First-principles data

1. VPd3 (Pm-3m), Rh substituting for V, 1 in 8: optB88-vdW electronic density of states near the Fermi level (within about 0.4 eV) 1.165 states/eV per atom, spin polarisation in the vicinity of the Fermi level 44.23 %, maximum local spin moment 1.388 Bohr magnetons
2. tistarite (titanium sesquioxide), indium dopant on a titanium site, 1 in 16: vdW-DF-cx electronic density of states near the Fermi level (within about 0.4 eV) 0.561 states/eV per atom
3. Ti3Ni3Ge2Si (P-62m, no. 189): HSE electronic density of states near the Fermi level (within about 0.4 eV) 0.417 states/eV per atom
4. Sr-Pt-Ni-Ga compound SrPtNiGa2 (P4/nmm, no. 129): HSE electronic density of states near the Fermi level (within about 0.4 eV) 0.398 states/eV per atom
5. Ba3Au2Zn2P4 (P-3m1): GGA-PBEsol electronic density of states near the Fermi level (within about 0.4 eV) 0.204 states/eV per atom
6. Sc-Cu-Ga compound ScCu5Ga7 (C2, no. 5): HSE12 electronic density of states near the Fermi level (within about 0.4 eV) 0.201 states/eV per atom
7. manganese vanadium boride (Mn7VB8) (Cc, no. 9), far pair: GGA-PBEsol electronic density of states near the Fermi level (within about 0.4 eV) 0.744 states/eV per atom, spin polarisation in the vicinity of the Fermi level 26.30 %, M_tot per cell 17.93 Bohr magnetons, maximum local spin moment 1.440 Bohr magnetons, pairwise interaction energy ΔE_int (positive = repulsive) 0.052 eV
8. scandium platinum carbide (Sc3PtC) (Imma, no. 74), neutral platinum vacancy defect, 30-atom cell: BEEF-vdW electronic density of states near the Fermi level (within about 0.4 eV) 0.871 states/eV per atom
9. W-Al compound WAl5 (C2/c, no. 15), tantalum dopant on a tungsten site, 1 in 6: GGA-PBEsol electronic density of states near the Fermi level (within about 0.4 eV) 0.239 states/eV per atom
10. zirconium niobium carbide (ZrNb3C3) (R3m, no. 160): HSE electronic density of states near the Fermi level (within about 0.4 eV) 0.454 states/eV per atom
11. U-Co-Ga compound UCoGa (P-62m, no. 189): r²SCAN (remark: doubtful) electronic density of states near the Fermi level (within about 0.4 eV) 0.923 states/eV per atom, spin polarisation in the vicinity of the Fermi level 36.73 %, maximum local spin moment 1.810 Bohr magnetons
12. Hf3SiC (Cmcm, no. 63): vdW-DF3-opt2 electronic density of states near the Fermi level (within about 0.4 eV) 0.540 states/eV per atom